Simulation summary

crystal & symmetry & system & functional & remark & result \\
\hline
iron & Im3̄m & cleavage along a (110) plane doped with Ge at Fe sites, Γ_Ge = 4.55 nm⁻² (1 per 4 primitive 2D cells), cell charge q = 0, cleaved between atomic planes spaced by 1.97 Å & GGA-PBEsol & not checked against measurements & change in the rigid work of separation per Ge atom (from the pure crystal's) -1.23 eV; peak traction (in rigid separation) 35.1 GPa; relative change in the peak traction (from the pure crystal's) -13.2 % \\
silver & Fm3̄m & cleavage along a (111) plane doped with Ge at Ag sites, Γ_Ge = 3.42 nm⁻² (1 per 4 primitive 2D cells), cell charge q = 0, cleaved between atomic planes spaced by 2.37 Å & r2SCAN+rVV10 on r2SCAN geometries & not checked against measurements & change in the rigid work of separation per Ge atom (from the pure crystal's) -0.39 eV; peak traction (in rigid separation, estimated at r2SCAN's peak opening) 12.7 GPa; relative change in the peak traction (from the pure crystal's, estimated at r2SCAN's peak opening) -8.9 % \\